Crystal; Case; Method; Remark; Result
amorphous Al2O3 with 7.2 OH/nm²; reaction OH* + pyrrole → NC4H4* + H2O, 1.11 nm² surface unit cell, gas-phase pressure of 10 Pa; transition-state theory on optB88-vdW//r²SCAN+rVV10; "r2SCAN+rVV10 missed its lab check on sticking probabilities; includes a surface proton's move; one patch of a glass that a learned potential made; other bonds change too; the slab has a lower form"; "log10 of the net rate per site in s⁻¹ at 150 °C, for this reaction in the absence of competing ones -8.1; log10 of the net rate per site in s⁻¹ at 250 °C, for this reaction in the absence of competing ones -5.9; log10 of the net rate per site in s⁻¹ at 350 °C, for this reaction in the absence of competing ones -4.4; log10 of the net rate per site in s⁻¹ at 450 °C, for this reaction in the absence of competing ones -3.4"
bare (110) face of molybdenum; "reaction [C4H9S]* + SiH3(NiPr2) → NiPr2* + [C4H9S]SiH3 (SiH3(NiPr2) = (diisopropylamino)silane) at a full inhibitor layer of butanethiol (bound by BuSH → C4H9S* + ½ H2; 5.9 per nm²), less one molecule per cell,, 1.54 nm² surface unit cell, gas-phase pressure of 10 Pa"; transition-state theory on optB88-vdW//r²SCAN+rVV10; "not checked against measurements; from a constrained structure, not a true saddle; the final products' energy is unknown; with estimated vibrations"; "log10 of the net rate per site in s⁻¹ at 150 °C, for this reaction in the absence of competing ones -45.0; log10 of the net rate per site in s⁻¹ at 250 °C, for this reaction in the absence of competing ones -36.8; log10 of the net rate per site in s⁻¹ at 350 °C, for this reaction in the absence of competing ones -31.1"